PBE0-D3(BJ) gives the gas-phase reaction [B(OEt)3]2 → 2 B(OEt)3 (remark: not checked against measurements; the dimer is a loose pair) a Δ_dissH(298 K) of 27.8 kJ/mol and a reaction entropy at 298 K and 1 bar of 179 J/(mol K).
PBE0-D3(BJ) gives the gas-phase reaction [ZnH(SH)]2 → 2 ZnH(SH) (remark: not checked against measurements) a Δ_dissH(298 K) of 90.7 kJ/mol and a reaction entropy at 298 K and 1 bar of 162 J/(mol K).
r²SCAN-D4//PBE0-D3(BJ) predicts that the gas-phase reaction [AlH3]2 → 2 AlH3 (remark: not checked against measurements) has a Δ_dissH(298 K) of 159.4 kJ/mol.
r²SCAN-D4//PBE0-D3(BJ) gives the gas-phase reaction [BMe2(SH)]2 → 2 BMe2(SH) (remark: not checked against measurements) a Δ_dissH(298 K) of 19.7 kJ/mol.
PBE0-D3(BJ) predicts that the gas-phase reaction [Mg(nPr)2]2 → 2 Mg(nPr)2 (remark: not checked against measurements) has a Δ_dissH(298 K) of 124.3 kJ/mol and a reaction entropy at 298 K and 1 bar of 201 J/(mol K).
ωB97M(2)//PBE0-D3(BJ) gives the gas-phase reaction Mo2F10 → 2 MoF5 (remark: not checked against measurements; a ground state's spin is unsure) an enthalpy change of dissociation at 298 K of 128.0 kJ/mol.
r²SCAN-D4//PBE0-D3(BJ) gives the gas-phase reaction [BCl2(OEt)]2 → 2 BCl2(OEt) (remark: not checked against measurements) a Δ_dissH(298 K) of 34.7 kJ/mol.
PBE0-D3(BJ) gives the gas-phase reaction [MoMe5]2 → 2 MoMe5 (remark: not checked against measurements; a ground state's spin is unsure; the dimer is a loose pair) a Δ_dissH(298 K) of 15.7 kJ/mol and a reaction entropy at 298 K and 1 bar of 160 J/(mol K).